At the optB88-vdW level, a neutral vacancy on the S sublattice (V_S) (site 2 of 5) in Cd8S7Se (Pmm2) (32-atom simulation cell, with respect to the elemental phases) (remark: doubtful: it includes the strain energy of another functional's geometry) shows a ΔEf of 2.63 eV.
At the DFT (r2SCAN) level, Mg3ZnGa4 (Immm) shows an average volume per atom of 18.6 Å3/atom.
At the DFT (PBEsol) level, a neutral vacancy on the Pd sublattice (V_Pd) (site 1 of 5) in Sc3Pd12Sb (P4/mmm) (32-atom simulation cell, with respect to the elemental phases) shows a ΔEf of 2.03 eV.
According to DFT (r2SCAN), a neutral vacancy on the C sublattice (V_C) in La3TlC (Pm-3m) (35-atom simulation cell, with respect to the elemental phases) has a ΔEf of 0.14 eV.
At the vdW-DF2 level, a (110) film of Ba2SrZn (about 8 Å thick, with La for the outermost Ba) shows a workfunction of 3.12 eV.
At the r2SCAN+D3(BJ)-ATM level, Ba2OHI (100) (C2/m) (12.2 Å thick) shows a surface energy σ of 0.42 J m⁻².
At the PBEsol+DMFT level, a neutral vacancy on the Nb sublattice (V_Nb) in Hf2NbCr2C5 (R3m) (supercell of 40 atoms) shows a largest screened d-shell local moment in the paramagnetic phase of 0.902 μ_B and an instantaneous d-shell moment (maximum over sites) of 2.061 μ_B.
At the HSE12s level, the (110) surface of Sr2P2O7 (C2/m) (5.7 Å film) shows a calculated lowest direct band-gap energy E_dir of 5.571 eV.
At the hybrid DFT (HSE06) level, RuPt (110) (P4/nmm) (5.7 Å thick) (remark: doubtful) shows an average DOS within approximately ±0.2 eV of the Fermi level of 0.707 states/eV per atom.
According to r2SCAN+SOC, the (100) surface of SrMg2In6 (Immm) (4.4 Å film) has an average DOS within approximately ±0.2 eV of the Fermi level of 0.299 states/eV per atom.
At the r2SCAN+rVV10 level, Sr8AsP5 (I-4) shows an average DOS within approximately ±0.4 eV of the Fermi level of 0.849 states/eV per atom.
In the lab, AgGaTe2 (I-42d) shows a band gap of 1.32 eV (chalcopyrite, 298 K, direct). According to hybrid DFT (HSE06), chalcopyrite AgGaTe2 has a calculated largest gap near EF of 1.187 eV and a calculated energy gap between occupied and unoccupied states of 1.187 eV.
At the N12 level, a neutral S-on-Bi antisite in MnBiS2Cl (Pnma) (40-atom cell, from the pure elements) (remark: not the ground state; doubtful: it includes the strain energy of another functional's geometry) shows a ΔEf of 2.14 eV.
According to DFT (LDA), a neutral vacancy on the Mn sublattice (V_Mn) in RbMnCl2Br (I4/mcm) (supercell of 40 atoms) has a net spin magnetisation per cell of 3 μ_B and a max. atomic spin moment ms of 4.648 μ_B.
At the DFT (r2SCAN) level, a Sn atom occupying a W lattice site (Sn_W) in WAlO4 (Cmmm) (1 out of 4) shows an average DOS within approximately ±0.4 eV of the Fermi level of 0.006 states/eV per atom.
At the optPBE-vdW level, PtPdTe2Se2 (010) (Pc) (19.6 Å thick) shows a calculated electronic band gap of 0.00 eV.
According to LAK, a neutral vacancy on the Sn sublattice (V_Sn) in rock-salt SnSe (32-atom host supercell, Sn-rich regime) (remark: doubtful) has a ΔEf of 0.73 eV.
According to DFT (LDA), Cd2Zn3S4Se (Imm2) has an average electron effective mass of 0.12 m0.
According to hybrid DFT (HSE06), Ti3Ir4In (P4/mmm) has an average DOS within approximately ±0.4 eV of the Fermi level of 0.377 states/eV per atom.
Experiment gives bulk NbPt (phase not stated) a band gap of 0 eV (a metal, no gap). At the DFT (r2SCAN) level, AuCd-type NbPt (100) (9.2 Å thick) shows a calculated electronic band gap of 0.00 eV.
At the HISS level, LaNiGe (11-20) (P63/mmc) (6.2 Å thick) shows an average DOS within approximately ±0.2 eV of the Fermi level of 0.719 states/eV per atom.
At the r2SCAN+SOC level, a neutral Nb-on-Rh antisite in NbRhCo2 (P4/mmm) (32-atom cell) shows an average DOS within approximately ±0.4 eV of the Fermi level of 0.801 states/eV per atom.
According to AM05, Ir2As2TeSe (P21) has a median optical transition energy of 3.502 eV.
According to DFT (LDA), Ti2ZnO (001) (Cmcm) (10.3 Å thick) has a workfunction of 3.92 eV.